Computed values

ωB97X-D3(BJ) gives the abstraction In(CH$_{3}$)$_{3}$(g) + NH$_{2}$(g) → In(CH$_{2}$)(CH$_{3}$)$_{2}$(g) + NH$_{3}$(g) a ΔS‡ (298 K, 1 bar, doublet path, vs. separated reactants) of -160.9 J/(mol K) and a zero-point energy correction to the activation enthalpy from separated reactants (doublet pathway) of 1.9 kJ/mol.
r2SCAN on r2SCAN+rVV10 geometries gives a free-standing (100) slab of polar orthorhombic (Pca21) HfO$_{2}$ with 4 cation layers (polar axis c, with 2 H2O taken up on each face per 25 Å² cell) (remark: not checked against measurements) an energy with respect to the bulk monoclinic (P21/c) phase and isolated H$_{2}$O at 0 K of 21.6 meV per cation.
rev-vdW-DF2 with HSE06 band edges gives Sn on Zn's site in MgZnO2 in Pmc21 (an ordered alloy, with the pure elements as reservoirs) (remark: an unsure finite-size correction; not checked against measurements) a defect formation energy at mid-gap of 0.26 eV and a favoured charge state with the Fermi energy at the middle of the band gap of 2 e.
DD-PBE0 on HSE06 geometries gives magnesium on a lattice site paired with a vacancy in cubic diamond (carbon) (charge +1, spin 3/2, about C2h symmetry, nucleus: Mg with 6 C at 2.09 to 2.10 Å, part of the defect, 2.1 Å from the atom with the most spin) (remark: a state with opposed spins is lower; the ground state is unsure; the isotropic part lacks core polarization) a ²⁵Mg isotropic hyperfine coupling constant of 8.50 MHz and an axial component b of the ²⁵Mg hyperfine tensor (A$_{∥}$ = A$_{iso}$ + 2b) of 1.77 MHz.
r2SCAN gives diffusion of the pair of substitutional As and a vacancy on Si sites along the (114)[1-10] symmetric tilt grain boundary in C11b WSi2 (remark: not checked against measurements) a migration barrier along [1$\bar{1}$0] of 1.98 eV, a migration barrier along [22$\bar{1}$] of 3.05 eV, a migration barrier along the easiest direction, referenced to bulk of 0.98 eV and a migration barrier in the easiest direction minus the bulk's, plus the segregation energy of -1.17 eV.
HSE06 on r2SCAN geometries gives the 36 Ga atoms in amorphous In-Ga-Zn-O (In:Ga:Zn = 1:2:1) (defect-free, quenched sample 6) (remark: such values missed their lab check; a learned potential made the glass) a mean absolute ⁷¹Ga quadrupolar coupling constant C_Q over all sites of 18.3 MHz, a mean abs(C_Q) of ⁷¹Ga (30 sites, Ga–O CN = 4) of 18.5 MHz and a mean abs(C_Q) of ⁷¹Ga (6 sites, Ga–O CN = 5) of 17.5 MHz.
HSE06+rVV10 on r2SCAN+rVV10 geometries predicts that one Cd atom on free-standing pristine monolayer 1T-TiS2 (remark: not checked against measurements) has a penetration barrier through the sheet from the landing site of 2.82 eV.
HSE06 gives vanadium (V, which isn't a vacancy) on Al's site in zinc-blende AlP in F-43m a closest vanadium–phosphorus distance, charge state +1 of 2.34 Å, a Δr(V) from the lattice site, q = +1 of 0.07 Å, a closest vanadium–phosphorus distance, charge state 0 of 2.38 Å, a Δr(V) from the lattice site, q = 0 of 0.05 Å, a closest vanadium–phosphorus distance, charge state -1 of 2.42 Å and a Δr(V) from the lattice site, q = -1 of 0.08 Å.
r2SCAN predicts that a Ga atom (bonded to 4 O; 3.73 Å from the defect) at an O vacancy (charge +2; the missing O was bonded to 2 In and 1 Zn; nearest metals In at 2.3 Å, In at 2.5 Å, Zn at 2.8 Å, Ga at 2.9 Å and Ga at 3.0 Å) in amorphous In-Ga-Zn oxide (In:Ga:Zn = 2:1:3) (remark: not checked against measurements; a learned potential made the glass; without the cell's charged background, about 0.2 eV higher per unit of positive charge; with the core hole its sign may differ) has an initial-state contribution to the Ga 1s binding energy shift from the average over Ga atoms in the defect-free film of -0.07 eV and a Ga 1s BE shift (initial state only, same atom, defective minus pristine) of 0.06 eV.
ωB97M-V//ωB97X-D3(BJ) predicts that the protonolysis reaction BBr$_{3}$(g) + CH$_{3}$C(O)OH(g) → BBr$_{2}$OC(CH$_{3}$)(O)(g) + HBr(g) has a ΔH$_{rxn}$ at 298 K of -31.0 kJ/mol, a Δ$_{r}$G(100 °C, 1 bar) of -27.4 kJ/mol, a Δ$_{r}$G(200 °C, 1 bar) of -26.1 kJ/mol, a Δ$_{r}$G(300 °C, 1 bar) of -24.8 kJ/mol and a Δ$_{r}$G(400 °C, 1 bar) of -23.6 kJ/mol.
r2SCAN+rVV10 gives a freestanding (110) film of cubic-phase CeO$_{2}$ (fluorite, space group Fm-3m) with a thickness of 8 cation layers (with 1 × (3 O replaced by 2 N) on each face per 42 Å² cell) (remark: not checked against measurements) a diagonal component of the surface stress tensor along the 5.43 Å cell edge (tension positive) of -1.87 N/m, a surface stress perpendicular to the 5.43 Å cell edge (tensile positive) of 0.44 N/m and a shear surface stress along the 5.43 Å cell edge (absolute value) of 0.00 N/m.
r2SCAN predicts that diffusion of the interstitial H along the coincidence interface of tetragonal MoSi2(110) with N-terminated TiN(111) (matched at 4:9 surface cells, rotated by 0.1°, TiN strained by 0.9% and 0.6%) (remark: this method missed its lab check; an idealized interface) has a ΔE$_{seg}$ (reference: same defect in bulk MoSi$_{2}$, negative = segregation favored) of -1.34 eV.
HSE06+D3(BJ) gives a near-interface O dangling-bond defect (O bonded to two Hf) with additional H in a-HfO$_{2}$/monolayer WS$_{2}$ (1.2 Å into the amorphous HfO2 from interface 1) (remark: one site in one model; a lower structure may be missing; not checked against measurements) a ΔE of passivation with a H$_{2}$ molecular reference at E$_{F}$ = E$_{midgap}$(1L WS$_{2}$), negative = exothermic of -1.59 eV.
ωB97X-D3(BJ) predicts that gaseous NbF5(NCMe)⁻ (doublet, in loosely held pieces, anion of: (acetonitrile)pentafluoroniobium) has a zero-point energy of 1.522 eV.
r2SCAN gives an O atom (bonded to 4 In; 3.27 Å from the defect) at an O vacancy with one H 4.4 Å away (charge -1; as H on metal; the missing O was bonded to 2 In and 2 Zn; the metals nearest to the vacant site are In at 1.8 Å, In at 2.0 Å, Zn at 2.2 Å, Zn at 3.2 Å and In at 3.5 Å) in amorphous In-Zn-O with In:Zn = 2:1 (remark: not checked against measurements; a learned potential made the glass; the structure isn't a minimum in HSE06; it may ionize in a larger cell; metals trap two of the electrons, and in HSE06 such forms are almost never as stable as charge +1; without the cell's charged background, about 0.2 eV higher per unit of positive charge; with the core hole its sign may differ) an initial-state contribution to the O 1s binding energy shift from the average over O atoms in the defect-free film of -0.24 eV and an O 1s BE shift (initial state only, same atom, defective minus pristine) of -0.01 eV.
HSE06 predicts that a sulfur atom occupying an oxygen lattice site paired with an oxygen vacancy in alpha-quartz silica in P3$_{2}$21 (charge +1, spin 1/2, about C1 symmetry, nucleus: Si with 3 O at 1.61 to 1.62 Å and 1 S at 2.10 Å, 3.45 Å from the atom with the most spin) (remark: this charge is never the stable one; the isotropic part lacks core polarization) has a ²⁹Si A-tensor principal component of least magnitude of -29.4 MHz, a ²⁹Si A-tensor principal component of second-largest magnitude of -29.5 MHz and a silicon-29 hyperfine interaction along the principal axis of strongest coupling of -36.1 MHz.
HSE06-D3(BJ)//r2SCAN+rVV10 predicts that the reaction Sn(NH2)3* + F* → Sn vacancy + SnF(NH2)3(g) at a top Sn atom (originally bonded to 6 F) on (001) SnF$_{4}$ (1.65 nm² cell) (remark: not checked against measurements) has an energy to desorb the etch product of 5.38 eV.
r2SCAN+rVV10 gives a polar orthorhombic Hf$_{0.5}$Zr$_{0.5}$O$_{2}$(111) thin film (space group Pca2_1) with rhodium (111) top and bottom electrodes shorted together (6 cation planes thick, ordered alloy, fcc Rh strained to fit the film, abrupt single-domain model, polarization counted from cubic fluorite, with 1/2 F added for each outermost cation at its top interface, polarized away from the top interface, planes counted from the interface that the polarization points away from) (remark: not checked against measurements) an out-of-plane polar offset Δz(cation–anion) at cation plane 1 of 0.40 Å, an out-of-plane polar offset Δz(cation–anion) at cation plane 2 of 0.16 Å, an out-of-plane polar offset Δz(cation–anion) at cation plane 3 of 0.17 Å, an out-of-plane polar offset Δz(cation–anion) at cation plane 4 of 0.17 Å, an out-of-plane polar offset Δz(cation–anion) at cation plane 5 of 0.17 Å and an out-of-plane polar offset Δz(cation–anion) at cation plane 6 of 0.23 Å.
RPBE//rev-vdW-DF2 gives splitting of CCHCHCC* into CHCHC* + C2* on the mixed silicon/titanium-terminated Ti$_{5}$Si$_{3}$(0001) surface (remark: the program warned about an electronic state) a forward barrier E$_{a}$,fwd, referenced to the adsorbed reactant of 1.03 eV.
DD-PBE0 on HSE06 geometries predicts that an aluminum atom occupying a lanthanum lattice site paired with an oxygen vacancy in A-lanthanum oxide (charge +1, spin 1/2, on the O site with 6 La at a mean 2.73 Å, about Cs symmetry, nucleus: La with 6 O at 2.32 to 2.70 Å, 4.15 Å from the atom with the most spin, mean of 2 alike) (remark: the isotropic part lacks core polarization) has a ¹³⁹La Fermi contact hyperfine coupling of 111 MHz and an anisotropic HF constant b of ¹³⁹La (defined by A∥ = a + 2b) of 16.7 MHz.
LAK on r2SCAN geometries gives Fd-3m diamond containing 5.5×10²¹ cm⁻³ of substitutional Sb (3.12% of all C sites) (periodic array of neutral dopants, at the undoped r2SCAN lattice, no spin-orbit coupling) (remark: not checked against measurements) an electron–dopant scattering potential (rms matrix element × cell volume) for states 1.25 Å⁻¹ apart and 0.34 eV from the band edge of 22 eV Å³.
r2SCAN+rVV10 predicts that a free-standing (0001) film of 7 cation layers cut from wurtzite (P63mc) ZnO (2×2 cell, with 2 × (OH⁻ added on the positive face and H⁺ added on the negative face), doped with 1 Be for Zn per 36 Å² cell, dopants in the outermost cation layer at the polarization's positive face) (remark: not checked against measurements; sensitive to the arrangement of H; the k-mesh can miss a band edge) has an ionization energy (IE) of the surface toward which the polarization points of 5.26 eV, a VBM depth below the vacuum level of the negative polar face of 4.69 eV, an E$_{vac}$ − E$_{CBM}$ at the positive polar face of 3.98 eV, an EA (negative polar face) of 3.41 eV and a calculated band-gap energy (counting any surface states) of 1.28 eV.
r2SCAN with a full core hole predicts that an O atom (neighbours In at 2.11 Å (which has 5 O), In at 2.14 Å (5 O), In at 2.20 Å (5 O); 3.22 Å from the defect) at an O vacancy (charge +2; the missing O was bonded to 3 In; nearest metals In at 2.3 Å, In at 2.5 Å, In at 3.0 Å, In at 3.6 Å and In at 3.7 Å) in amorphous In-Zn-O with In:Zn = 5:1 (1 eV broadening, energy scale calibrated to ZnO's measured peak) (remark: not checked against measurements; a learned potential made the glass; includes a lasting rearrangement of the glass) has an O K-edge absorption intensity at the top of peak 1 of 5 (as a cross section) of 0.85 Mb, a cross section at the 2nd of 5 maxima in the O K-edge NEXAFS of 0.75 Mb, an O K-edge XANES peak cross-section (peak 3 of 5) of 0.78 Mb, a σ$_{abs}$ at the 4th of 5 O K-edge maxima of 0.70 Mb and a σ$_{abs}$ at the 5th of 5 O K-edge maxima of 0.63 Mb.
HSE06 predicts that interstitial F near the interface of amorphous HfO2 on amorphous InGaZn4O7 (4.6 Å into the amorphous HfO2 from interface 1, bonded to 2 Hf at charge +1, bonded to 3 Hf at charge -1) (remark: one site in one model; includes a wider rearrangement of the stack; involves a charge at which the stack's own anions bond to each other; its depth differs with its charge; this method missed its lab check) has an effective correlation energy U_eff at charge state 0 of -0.39 eV.